transition-state theory on ωB97M(2)//PBE0-D3(BJ) gives the gas-phase reaction Sr(NEt2)2 → SrH(NEt2) + EtN=CHMe (remark: not checked against measurements; the saddle lies below the separated products) a lg(k∞/s⁻¹) at T = 200 °C of 2.9.

transition-state theory on ωB97M(2)//PBE0-D3(BJ) predicts that the gas-phase reaction InH2(SiH3) → InH + SiH4 (remark: not checked against measurements) has a lg(k∞/s⁻¹) at T = 200 °C of -4.1, a lg(k∞/s⁻¹) at T = 300 °C of -1.2 and a lg(k∞/s⁻¹) at T = 400 °C of 0.8.